DFT results

| Formula | Case | Functional | Remark | Result |
|---|---|---|---|---|
| low-cristobalite SiO2(101) (single-silanol coverage: 4.9 nm⁻²) | band of the O-H stretch of OH bonded to Si (2 modes per cell) at the reacting site before the step O-H* + Hf(NEtMe)4 → O-Hf(NEtMe)3* + HNEtMe, 1.6 nm² surface cell | PBEsol | not checked against measurements; rough, from few k-points | absolute IR intensity A per cell (E ∥ surface, both directions summed) 790 km/mol |
| Si(110) surface with all other sites capped by H | band of the rock of PH2 bonded to Si (one mode per cell) at the reacting site after the step PH3(g) → PH2* + H* (at two bonded surface atoms (bare Si and bare Si)), 1.3 nm² surface cell | r2SCAN+rVV10 | not checked against measurements; this method's intensities are noisy on Si and Ge, and weak ones by twofold or more; the product may have lower forms | IIR per cell (E ⊥ surface) 0.2 km/mol |